[r2SCAN and HSE06] BaBiO6Ru (P312): longitudinal piezoelectric e constant maximised over direction = 0.35 C m⁻², piezoelectric coefficient d33 maximized over crystal orientation = 5.6 pC/N, highest shear-mode piezoelectric charge coefficient = 12.0 pC/N, hydrostatic charge coefficient dh (absolute value) = 0.0 pC/N, piezoelectric voltage constant g33 maximized over crystal orientation = 34.4 mV m/N, (k_t²)_max = 0.4 %
[r2SCAN+rVV10] Sr2OI2 (Ibam), at 300 K: wavenumber below which modes carry 50% of the heat in a polycrystal with 100 nm grains = 55 cm⁻¹, wavenumber below which modes carry 90% of the heat in a polycrystal with 100 nm grains = 188 cm⁻¹